At the HISS level, CsKH2S2 (space group Pm) (remark: doubtful: it includes the strain energy of another functional's geometry) shows an excess enthalpy over a mechanical mixture of R3m KHS and R3m CsHS of 23.97 meV per atom.